Computed values

When TiIrH [P4/mmm] is calculated with DFT (r2SCAN), the ΔE$_f$ is -0.62 eV per atom.
Experimentally, CaCO3 (R-3c) has a formation enthalpy of -1207.6 kJ/mol, or -2.5032 eV/atom (298 K). We ran DFT (r2SCAN) on CaCO3 [C2/c] and found that its ΔE$_f$ is -2.42 eV per atom.
When Li$_4$La$_3$Ge$_4$ [Immm] is calculated with DFT (r2SCAN), the ΔE$_f$ is -0.76 eV per atom.
When NaHgIn$_4$ [Pmmm] is calculated with DFT (r2SCAN), the ΔE$_f$ is -0.08 eV per atom.
When nadorite (PbSbO$_2$Cl) is calculated with DFT (r2SCAN), the ΔE$_f$ is -1.45 eV per atom.
When zirconium carbosulfide MAX phase is calculated with DFT-PBE, the ΔE$_f$ is -1.39 eV per atom.
When BaGa$_2$SnSe$_6$ [P1] is calculated with r2SCAN+rVV10, the ΔE$_f$ is -1.00 eV per atom.
We ran r2SCAN+D4 on Bi5Te4I [R3m] and found that its ΔE$_f$ is -0.25 eV per atom.
When Ba$_2$ScWO$_6$ [R-3m] is calculated with r2SCAN+U, the ΔE$_f$ is -3.18 eV per atom.
We ran DFT (r2SCAN) on RbZn4SbAs2 [R-3m] and found that its ΔE$_f$ is -0.32 eV per atom.
We ran r2SCAN+rVV10 on KNiO [C2/m] and found that its ΔE$_f$ is -0.95 eV per atom.
When CdCrO$_3$(SO$_4$) [P-1] is calculated with DFT (r2SCAN), the ΔE$_f$ is -1.56 eV per atom.
We ran DFT (r2SCAN) on Tl$_3$ScF$_6$ [P-1] and found that its ΔE$_f$ is -2.85 eV per atom.
When GdNi (Cmcm) is measured, the formation enthalpy is -60 kJ/mol (298 K, high temperature calorimetry). We ran DFT (r2SCAN) on GdNi [Cmcm] and found that its ΔE$_f$ is -0.32 eV per atom.
When NaNbN$_2$ [I4$_1$/amd] is calculated with DFT (r2SCAN), the ΔE$_f$ is -0.79 eV per atom.
When Cs$_2$Bi$_2$ZrSe$_6$ [P-31m] is calculated with r2SCAN+rVV10, the ΔE$_f$ is -1.11 eV per atom.
When LiPd [Fd-3m] is calculated with DFT-PBE, the ΔE$_f$ is -0.34 eV per atom.
When Co4Pt [P63/mmc] is calculated with DFT (r2SCAN), the ΔE$_f$ is 0.01 eV per atom.
When BaCa$_2$Br$_6$ [I-42m] is calculated with r2SCAN+rVV10, the ΔE$_f$ is -2.28 eV per atom.
We ran DFT (r2SCAN) on Sr$_2$NiSiO$_5$ [P4/mmm] and found that its ΔE$_f$ is -2.55 eV per atom.
When Co$_5$O$_6$ [C2/m] is calculated with r2SCAN+U, the ΔE$_f$ is -1.12 eV per atom.
We ran DFT (r2SCAN) on Pd$_5$ZnSe [P4/mmm] and found that its ΔE$_f$ is -0.34 eV per atom.
We ran DFT (r2SCAN) on Si(O2)2 [I41/amd] and found that its ΔE$_f$ is -1.10 eV per atom.
We ran r2SCAN+rVV10 on Sb$_4$O$_5$Br$_2$ [P2$_1$/c] and found that its ΔE$_f$ is -1.30 eV per atom.
We ran r2SCAN+rVV10 on LiMoCl$_4$ [P2/m] and found that its ΔE$_f$ is -1.53 eV per atom.
When PtGaSi [F-43m] is calculated with DFT-PBE, the ΔE$_f$ is -0.51 eV per atom.
When P$_4$S$_6$I$_2$ [P1] is calculated with r2SCAN+D4, the ΔE$_f$ is -0.11 eV per atom.
As measured, BaS (Fm-3m) has a formation enthalpy of -460 kJ/mol, or -2.384 eV/atom (298 K). When BaS [P63/mmc] is calculated with r2SCAN+rVV10, the ΔE$_f$ is -2.38 eV per atom.
We ran DFT (r2SCAN) on HfZr$_3$Ni$_2$ [Fmm2] and found that its ΔE$_f$ is -0.31 eV per atom.
When KLaO$_2$ [R-3m] is calculated with r2SCAN+U, the ΔE$_f$ is -2.94 eV per atom.
When Hf2SiO6 [C2/c] is calculated with DFT-PBE, the ΔE$_f$ is -3.21 eV per atom.
We ran DFT (r2SCAN) on scheelite-type potassium perruthenate and found that its ΔE$_f$ is -1.23 eV per atom.